We ran LAK on r²SCAN geometries on an O atom (bonded to 1 In and 3 Zn; 3.93 Å from the defect) at interstitial H (charge -1; as a hydroxyl; nearest metals Ga at 2.3 Å, Ga at 2.3 Å, Zn at 2.4 Å, Zn at 2.5 Å and In at 3.2 Å) in InGaZnO4 quenched into the amorphous state at 270 K ps⁻¹ (remark: such values missed their lab check; a learned potential made the glass; metals trap two of the electrons, and in HSE06 such forms are almost never as stable as charge +1; includes a lasting rearrangement of the glass) and found that its quadrupole coupling C_Q of ¹⁷O is 2.53 MHz.